DFT results

r2SCAN+rVV10 gives a freestanding (011)-oriented monoclinic HfO$_2$ (P21/c) thin film with a thickness of 8 cation layers (NH$_3$ coverage of 1 per 37 Å² on each side) (remark: not checked against measurements; sensitive to the arrangement of H) a magnitude of the vacuum-level offset between the two faces of 0.01 eV and an ionisation potential shift relative to the clean slab (measured from the bulk valence band maximum, averaged over the two faces) of -0.20 eV. PBEsol on r2SCAN+rVV10 geometries gives a free-standing (010) slab of nonpolar orthorhombic (Pbcn) Hf$_{0.5}$Zr$_{0.5}$O$_2$ with 6 cation layers (indexed using lattice parameters 4.9, 5.7 and 5.2 Å, alternating planes of hafnium and zirconium, uptake of 1 H$_2$O per 26 Å² cell on each face) (remark: not checked against measurements; it may have no barrier to the lower form; sensitive to the arrangement of H; only metastable) a magnitude of the vacuum-level offset between the two faces of 0.39 eV. LDA on r2SCAN+rVV10 geometries predicts that an unsupported 8-cation-layer ZrO$_2$ (112) slab cleaved from the tetragonal P42/nmc phase (planes indexed using lattice constants 3.6, 3.6, 5.2 Å, after adsorption of 1 HCl on each face of the 37 Å² cell) (remark: not checked against measurements; it may have no barrier to the lower form; sensitive to the arrangement of H; only metastable) has a magnitude of the vacuum-level offset between the two faces of 0.23 eV.